Computed values

We ran LDA on L11 NiCu (-0.8% uniaxial strain along [1-100]) (remark: doubtful) and found that its mean density of states in a window of roughly ±0.2 eV centred on E$_{F}$ is 0.794 states/eV per atom and its uniaxial tensile stress (negative in compression) is -2.192 GPa.